DFT results

Compound & Space group & Case & Theory & Result \\
\hline
Mg$_6$ZnS$_7$ & R$\bar{3}$m, #166 & - & PBEsol+D3(BJ) & directionally averaged hole effective mass (harmonic mean) 0.894 m₀ \\
WZrSSe$_3$ & P3m1, #156 & constrained to the WMoSSe$_3$ lattice & DFT-PBE & density of electronic states g(E) within roughly 0.2 eV on either side of the Fermi level 0.394 states/eV per atom \\